Within PET-MAD-S 1.6 (machine-learned potential), Ca₂YCu₃ (P4/mmm) is found to have a single-crystal elastic constant C44 of 23.36 GPa, a Hill-averaged Poisson ratio of 0.278, a longitudinal wave speed cL in a polycrystal of 4.225 km/s, a S-wave velocity of the polycrystalline material of 2.343 km/s and an elastic Debye temperature θD of 278.9 K. Within LDA, AgGa2AsSe2 (I-4m2) is found to have a single-crystal elastic constant C44 of 31.99 GPa, a Hill-averaged Poisson ratio of 0.333, a longitudinal wave speed cL in a polycrystal of 4.235 km/s, a S-wave velocity of the polycrystalline material of 2.121 km/s and an elastic Debye temperature θD of 248.5 K. Zr3C2Si (P63/mmc) was studied in PET-MAD-S 1.6 (machine-learned potential), where its single-crystal elastic constant C44 equals 122.4 GPa, its Hill-averaged Poisson ratio equals 0.261, its longitudinal wave speed cL in a polycrystal equals 6.965 km/s, its S-wave velocity of the polycrystalline material equals 3.963 km/s and its elastic Debye temperature θD equals 528.5 K. Within GGA-PBEsol, CaGa3 (Pm-3m) is found to have a single-crystal elastic constant C44 of 42.07 GPa, a ħω_p (directional average) of 7.460 eV, a (ρλ)_avg over directions of 9.228 10⁻¹⁶ Ω m², a Hill-averaged Poisson ratio of 0.202, a longitudinal wave speed cL in a polycrystal of 4.361 km/s and a S-wave velocity of the polycrystalline material of 2.666 km/s. ZrWMo (I4mm) was studied in MACE-MPA-0 (machine-learned potential), where its single-crystal elastic constant C44 equals 59.76 GPa, its Hill-averaged Poisson ratio equals 0.343, its longitudinal wave speed cL in a polycrystal equals 5.144 km/s, its S-wave velocity of the polycrystalline material equals 2.513 km/s and its elastic Debye temperature θD equals 321.9 K. MgPtPdSi (F-43m) was studied in GGA-PBEsol, where its single-crystal elastic constant C44 equals 42.42 GPa, its ħω_p (directional average) equals 7.087 eV, its (ρλ)_avg over directions equals 8.252 10⁻¹⁶ Ω m², its Hill-averaged Poisson ratio equals 0.425, its longitudinal wave speed cL in a polycrystal equals 4.397 km/s and its S-wave velocity of the polycrystalline material equals 1.592 km/s. Within Stillinger-Weber (force field), ordered HgS₀.₂₅Se₀.₂₅Te₀.₅ (P3m1) is found to have a single-crystal elastic constant C44 of 15.23 GPa, a Hill-averaged Poisson ratio of 0.350, a longitudinal wave speed cL in a polycrystal of 2.946 km/s, a S-wave velocity of the polycrystalline material of 1.416 km/s and an elastic Debye temperature θD of 152.6 K. LaPtN (P4₂/mmc) was studied in MACE-MPA-0 (machine-learned potential), where its single-crystal elastic constant C44 equals 30.23 GPa, its Hill-averaged Poisson ratio equals 0.349, its longitudinal wave speed cL in a polycrystal equals 3.833 km/s, its S-wave velocity of the polycrystalline material equals 1.848 km/s and its elastic Debye temperature θD equals 233.8 K. Na₂SrSiO₄ (I4̄2m) was studied in SevenNet-l3i5 (machine-learned potential), where its single-crystal elastic constant C44 equals 26.20 GPa, its Hill-averaged Poisson ratio equals 0.339, its longitudinal wave speed cL in a polycrystal equals 5.396 km/s, its S-wave velocity of the polycrystalline material equals 2.663 km/s and its elastic Debye temperature θD equals 373.5 K. Within PET-OMAD-S (machine-learned potential), Ag₂HgGeSe₄ (I4̄2m) is found to have a single-crystal elastic constant C44 of 19.87 GPa, a Hill-averaged Poisson ratio of 0.386, a longitudinal wave speed cL in a polycrystal of 3.296 km/s, a S-wave velocity of the polycrystalline material of 1.423 km/s and an elastic Debye temperature θD of 161.8 K. Within LDA, Al₂CF₂ (P3̄m1) (remark: doubtful: the cell is unstable against strain in DFT) is found to have a single-crystal elastic constant C44 of 20.89 GPa, a Hill-averaged Poisson ratio of 0.355, a longitudinal wave speed cL in a polycrystal of 5.773 km/s, a S-wave velocity of the polycrystalline material of 2.740 km/s and an elastic Debye temperature θD of 424.6 K. Ba₃Ag₂Cd₂As₄ (P3̄m1) was studied in GGA-PBEsol, where its single-crystal elastic constant C44 equals 27.03 GPa, its Hill-averaged Poisson ratio equals 0.253, its longitudinal wave speed cL in a polycrystal equals 3.785 km/s, its S-wave velocity of the polycrystalline material equals 2.176 km/s and its elastic Debye temperature θD equals 240.8 K. Within r²SCAN, FePdNi₄ (F4̄3m) is found to have a single-crystal elastic constant C44 of 97.51 GPa, a maximum atom-resolved spin moment of 3.407 μB, a Hill-averaged Poisson ratio of 0.304, a longitudinal wave speed cL in a polycrystal of 5.799 km/s, a S-wave velocity of the polycrystalline material of 3.078 km/s and an elastic Debye temperature θD of 450.3 K. Within MACE-MPA-0 (machine-learned potential), LaCoAl₅ (P4/mmm) is found to have a single-crystal elastic constant C44 of 62.30 GPa, a Hill-averaged Poisson ratio of 0.206, a longitudinal wave speed cL in a polycrystal of 6.402 km/s, a S-wave velocity of the polycrystalline material of 3.894 km/s and an elastic Debye temperature θD of 485.4 K. Nb3W2Mo2 (R-3m) was studied in PET-OMAD-S (machine-learned potential), where its single-crystal elastic constant C44 equals 83.47 GPa, its Hill-averaged Poisson ratio equals 0.351, its longitudinal wave speed cL in a polycrystal equals 5.101 km/s, its S-wave velocity of the polycrystalline material equals 2.442 km/s and its elastic Debye temperature θD equals 322.7 K. Within GGA-PBEsol, NaLiSe (F4̄3m) is found to have a single-crystal elastic constant C44 of 9.84 GPa, a Hill-averaged Poisson ratio of 0.310, a longitudinal wave speed cL in a polycrystal of 4.116 km/s, a S-wave velocity of the polycrystalline material of 2.161 km/s and an elastic Debye temperature θD of 256.3 K. CdHfZn4 (P6/mmm) was studied in PET-OMAD-S (machine-learned potential), where its single-crystal elastic constant C44 equals 19.86 GPa, its Hill-averaged Poisson ratio equals 0.314, its longitudinal wave speed cL in a polycrystal equals 3.857 km/s, its S-wave velocity of the polycrystalline material equals 2.009 km/s and its elastic Debye temperature θD equals 264.1 K. NiCuZnAl (P4mm) was studied in PET-OMat-S (machine-learned potential), where its single-crystal elastic constant C44 equals 97.18 GPa and its Hill-averaged Poisson ratio equals 0.336. Within Stillinger-Weber (force field), ordered HgS₀.₈Se₀.₂ (R3m) is found to have a single-crystal elastic constant C44 of 20.71 GPa, a Hill-averaged Poisson ratio of 0.342, a longitudinal wave speed cL in a polycrystal of 3.492 km/s, a S-wave velocity of the polycrystalline material of 1.713 km/s and an elastic Debye temperature θD of 194.1 K. Within HSE, Ca₃PBr₃ (Pm3̄m) is found to have a single-crystal elastic constant C44 of 19.72 GPa, a Hill-averaged Poisson ratio of 0.228, a longitudinal wave speed cL in a polycrystal of 4.775 km/s, a S-wave velocity of the polycrystalline material of 2.835 km/s and an elastic Debye temperature θD of 303.9 K. Within PET-OMat-S (machine-learned potential), Ti4WCo3 (P4/mmm) is found to have a single-crystal elastic constant C44 of 59.56 GPa, a Hill-averaged Poisson ratio of 0.346, a longitudinal wave speed cL in a polycrystal of 5.370 km/s, a S-wave velocity of the polycrystalline material of 2.605 km/s and an elastic Debye temperature θD of 362.1 K. Within EAM (force field), ZrTi₂Mo (P4/mmm) (remark: doubtful: it relaxed to a cell whose proportions differ from the given one's by over 8%) is found to have a single-crystal elastic constant C44 of 86.57 GPa and a Hill-averaged Poisson ratio of 0.340. Within PET-OMAD-S (machine-learned potential), ZrAu (P4/nmm) is found to have a single-crystal elastic constant C44 of 75.86 GPa, a Hill-averaged Poisson ratio of 0.311, a longitudinal wave speed cL in a polycrystal of 4.088 km/s, a S-wave velocity of the polycrystalline material of 2.141 km/s and an elastic Debye temperature θD of 265.7 K. Within PET-OMAD-S (machine-learned potential), CuSiSbS (R3m) is found to have a single-crystal elastic constant C44 of 20.48 GPa, a Hill-averaged Poisson ratio of 0.303, a longitudinal wave speed cL in a polycrystal of 4.706 km/s, a S-wave velocity of the polycrystalline material of 2.502 km/s and an elastic Debye temperature θD of 300.5 K.